First-principles data

Within r²SCAN molecular dynamics, the Ge PKA in ordered Si$_{0.5}$Ge$_{0.5}$ in F$\bar{4}$3m (24.8 eV PKA bonded to 4 Si, 144-atom supercell, 0 K, recoil along [0.75 0.4 1], 54° from the direction to a bonded neighbor, impact parameter 1.3 Å relative to the Ge atom 3.7 Å ahead, single trajectory) is found to have an instantaneous KE of the primary recoil (t = 668.17 fs) of 0.31 eV.

The O PKA in hafnium oxide (HfO$_{2}$) (monoclinic baddeleyite structure, axes a < b < c, β = 99°, bonded to 3 Hf, 192-atom cell at 0 K, kicked along [-1 -0.35 0.36], 68° from pointing at a bonded neighbour, on a line that passes 0.8 Å from the Hf atom 3.5 Å ahead, one trajectory after a recoil of 35.7 eV) was studied in r²SCAN molecular dynamics, where its instantaneous KE of the primary recoil (t = 27.79 fs) equals 5.35 eV, its instantaneous KE of the primary recoil (t = 41.91 fs) equals 1.27 eV, its instantaneous KE of the primary recoil (t = 62.29 fs) equals 0.70 eV, its instantaneous KE of the primary recoil (t = 93.77 fs) equals 0.45 eV, its instantaneous KE of the primary recoil (t = 139.63 fs) equals 0.58 eV and its instantaneous KE of the primary recoil (t = 211.29 fs) equals 0.48 eV.

Within r²SCAN molecular dynamics, the C PKA in silicon carbide (SiC) in F$\bar{4}$3m (184-atom simulation box at 0 K, one trajectory at recoil energy 39.1 eV, 4 bonded Si neighbours, knock-on along [0.32 -0.48 1] at 26° to the direction towards one of them, Si atom 1.7 Å forward along the recoil axis and 0.8 Å off it) is found to have an instantaneous KE of the primary recoil (t = 270.98 fs) of 0.27 eV.

A recoiling O atom in MgO in Fm-3m (bonded to 6 Mg, 184-atom cell at 0 K, kicked along [-0.24 -0.73 1], 37° from pointing at a bonded neighbour, on a line that passes 0.7 Å from the O atom 2.9 Å ahead, one trajectory after a recoil of 24.8 eV) was studied in r²SCAN molecular dynamics, where its instantaneous KE of the primary recoil (t = 2.6 fs) equals 23.45 eV, its instantaneous KE of the primary recoil (t = 3.91 fs) equals 21.59 eV, its instantaneous KE of the primary recoil (t = 5.92 fs) equals 17.34 eV, its instantaneous KE of the primary recoil (t = 8.86 fs) equals 11.70 eV, its instantaneous KE of the primary recoil (t = 12.38 fs) equals 8.59 eV and its instantaneous KE of the primary recoil (t = 18.9 fs) equals 5.37 eV.